Formula; Space group; System; Theory; Remark; Result
L12 Pt3Ag; Pm-3m; r2SCAN structure; PBEsol; -; resistivity–mean free path product, constant-λ approximation 6.85 ×10⁻¹⁶ Ω m²
LuCuSn; P63/mmc; r2SCAN structure; PBEsol; -; "ρλ along the a axis at constant λ 18.4 ×10⁻¹⁶ Ω m²; ρλ along the c axis at constant λ 32.8 ×10⁻¹⁶ Ω m²; ρ·λ (constant-MFP model, with ρ taken as 3/Tr σ) 21.6 ×10⁻¹⁶ Ω m²"
half-Heusler MgNiSb; F-43m; r2SCAN structure; r²SCAN; -; resistivity–mean free path product, constant-λ approximation 10.5 ×10⁻¹⁶ Ω m²
TiPt8; I4/mmm; r2SCAN structure; LAK; -; "ρλ along the a axis at constant λ 7.94 ×10⁻¹⁶ Ω m²; ρλ along the c axis at constant λ 7.07 ×10⁻¹⁶ Ω m²; ρ·λ (constant-MFP model, with ρ taken as 3/Tr σ) 7.62 ×10⁻¹⁶ Ω m²"
YCoSi2; Cmcm; structure optimized with r2SCAN, axes chosen so that b > a > c; PBEsol; -; "ρλ along the a axis at constant λ 11.2 ×10⁻¹⁶ Ω m²; resistivity–mean free path product for transport along b, constant-λ approximation 31.7 ×10⁻¹⁶ Ω m²; ρλ along the c axis at constant λ 8.50 ×10⁻¹⁶ Ω m²; ρ·λ (constant-MFP model, with ρ taken as 3/Tr σ) 12.6 ×10⁻¹⁶ Ω m²"
Ta5N6; P63/mcm; DFT-r2SCAN optimised crystal structure; r²SCAN + SOC; -; "ρλ along the a axis at constant λ 22.5 ×10⁻¹⁶ Ω m²; ρλ along the c axis at constant λ 14.4 ×10⁻¹⁶ Ω m²; ρ·λ (constant-MFP model, with ρ taken as 3/Tr σ) 19.0 ×10⁻¹⁶ Ω m²"
dinickel germanide; Pnma; r²SCAN meta-GGA geometry, axes labelled c, a, b from longest to shortest; PBEsol; -; "ρλ along the a axis at constant λ 11.3 ×10⁻¹⁶ Ω m²; resistivity–mean free path product for transport along b, constant-λ approximation 11.8 ×10⁻¹⁶ Ω m²; ρλ along the c axis at constant λ 13.4 ×10⁻¹⁶ Ω m²; ρ·λ (constant-MFP model, with ρ taken as 3/Tr σ) 12.1 ×10⁻¹⁶ Ω m²"
BaIrP; P213; r2SCAN structure; LAK; -; resistivity–mean free path product, constant-λ approximation 38.2 ×10⁻¹⁶ Ω m²
Y2Ru3Ge5; Ibam; r2SCAN structure, axes c < a < b; r²SCAN; -; "ρλ along the a axis at constant λ 87.7 ×10⁻¹⁶ Ω m²; resistivity–mean free path product for transport along b, constant-λ approximation 219 ×10⁻¹⁶ Ω m²; ρλ along the c axis at constant λ 52.5 ×10⁻¹⁶ Ω m²; ρ·λ (constant-MFP model, with ρ taken as 3/Tr σ) 85.7 ×10⁻¹⁶ Ω m²"
ScZn12; I4/mmm; DFT-r2SCAN optimised crystal structure; LAK; -; "ρλ along the a axis at constant λ 20.5 ×10⁻¹⁶ Ω m²; ρλ along the c axis at constant λ 10.8 ×10⁻¹⁶ Ω m²; ρ·λ (constant-MFP model, with ρ taken as 3/Tr σ) 15.7 ×10⁻¹⁶ Ω m²"
HfAg; P4/nmm; DFT-r2SCAN optimised crystal structure; HSE06; -; "ρλ along the a axis at constant λ 12.7 ×10⁻¹⁶ Ω m²; ρλ along the c axis at constant λ 22.7 ×10⁻¹⁶ Ω m²; ρ·λ (constant-MFP model, with ρ taken as 3/Tr σ) 14.9 ×10⁻¹⁶ Ω m²"
IrIn3; Pnma; structure optimized with r2SCAN, axes chosen so that b > a > c; PBEsol; -; "ρλ along the a axis at constant λ 21.6 ×10⁻¹⁶ Ω m²; resistivity–mean free path product for transport along b, constant-λ approximation 20.6 ×10⁻¹⁶ Ω m²; ρλ along the c axis at constant λ 20.2 ×10⁻¹⁶ Ω m²; ρ·λ (constant-MFP model, with ρ taken as 3/Tr σ) 20.8 ×10⁻¹⁶ Ω m²"
Lu3Ru2Ge3; Cmcm; relaxed using the r2SCAN functional, a the shortest axis and c the longest; HSE06; -; "ρλ along the a axis at constant λ 20.3 ×10⁻¹⁶ Ω m²; resistivity–mean free path product for transport along b, constant-λ approximation 42.7 ×10⁻¹⁶ Ω m²; ρλ along the c axis at constant λ 68.5 ×10⁻¹⁶ Ω m²; ρ·λ (constant-MFP model, with ρ taken as 3/Tr σ) 34.3 ×10⁻¹⁶ Ω m²"
LiPt; P-6m2; -; RPBE; not checked against measurements; "ρλ along the a axis at constant λ 7.33 ×10⁻¹⁶ Ω m²; ρλ along the c axis at constant λ 32.5 ×10⁻¹⁶ Ω m²; product of bulk resistivity and electron mean free path, averaged over current directions, with constant mean free path 9.88 ×10⁻¹⁶ Ω m²"
Lu3TlC; Pm-3m; r2SCAN structure; PBEsol; its Fermi surface is small, so slight doping could change this greatly; resistivity–mean free path product, constant-λ approximation 215 ×10⁻¹⁶ Ω m²
La3Sn4; Cmcm; relaxed using the r2SCAN functional, a the shortest axis and c the longest; PBEsol; -; "ρλ along the a axis at constant λ 33.2 ×10⁻¹⁶ Ω m²; resistivity–mean free path product for transport along b, constant-λ approximation 54.0 ×10⁻¹⁶ Ω m²; ρλ along the c axis at constant λ 30.4 ×10⁻¹⁶ Ω m²; ρ·λ (constant-MFP model, with ρ taken as 3/Tr σ) 36.8 ×10⁻¹⁶ Ω m²"